{"compound": "hexagonal TaSi2", "system": "dilute Au dopant", "method": "r²SCAN", "Au solution energy E_sol [eV]": 1.33, "enthalpy of solution of Au at saturation [eV]": 1.33, "volume change per Au solute atom [Å^3]": 7.5, "solute–vacancy binding energy of gold [eV]": 0.06}
{"compound": "AlB2-type TiB2", "system": "dilute Au dopant", "method": "r²SCAN", "Au solution energy E_sol [eV]": 4.48, "enthalpy of solution of Au at saturation [eV]": 4.48, "volume change per Au solute atom [Å^3]": 5.9}
{"compound": "alpha-Zr5Si4", "system": "dilute Au dopant", "method": "r²SCAN", "Au solution energy E_sol [eV]": 0.19, "enthalpy of solution of Au at saturation [eV]": 0.80, "volume change per Au solute atom [Å^3]": 6.6}